First-principles data

polar orthorhombic (Pca21) HfO2 with Mg on 6.25% of the cation sites and compensating vacancies on 3.12% of the O sites, (111) film at 0% biaxial strain, one quasi-random Hf30Mg2O62 cell, uniform polarization reversal through the tetragonal structure
functional: r2SCAN+rVV10
remark: this method missed its lab check; the tetragonal structure is distorted; real films switch at far lower fields
ideal coercive field from the steepest point of the switching energy profile, forward: 14.7 MV/cm
backward-switching intrinsic Ec, from the steepest gradient of the energy–polarization path: 12.8 MV/cm

Ca-doped wurtzite ZnO with Ca on 25% of cation sites, (0001) film at +2% biaxial strain, one quasi-random Zn36Ca12O48 cell, uniform polarization reversal through the layered hexagonal structure
functional: r2SCAN+rVV10
remark: this method missed its lab check; real films switch at far lower fields
ideal coercive field from the steepest point of the switching energy profile, forward: 13.8 MV/cm
backward-switching intrinsic Ec, from the steepest gradient of the energy–polarization path: 13.3 MV/cm

wurtzite ZnO alloyed with Na and Al at 25% and 25% of the cation sites, respectively, stress-free, one quasi-random Zn24Na12Al12O48 cell, uniform polarization reversal through the layered hexagonal structure
functional: LDA
remark: the same calculation in r2SCAN+rVV10 missed its lab check; real films switch at far lower fields
ideal coercive field from the steepest point of the switching energy profile, forward: 12.9 MV/cm
backward-switching intrinsic Ec, from the steepest gradient of the energy–polarization path: 12.9 MV/cm

La-doped polar orthorhombic ZrO2 (Pca2₁) with La on 6.25% of cation sites and charge-compensating vacancies on 1.56% of O sites, (001) film at 0% biaxial strain, one quasi-random Zr30La2O63 cell, uniform polarization reversal with the polar and spacer layers swapping roles
functional: r2SCAN+rVV10
remark: this method missed its lab check; real films switch at far lower fields
ideal coercive field from the steepest point of the switching energy profile, forward: 8.0 MV/cm
backward-switching intrinsic Ec, from the steepest gradient of the energy–polarization path: 2.4 MV/cm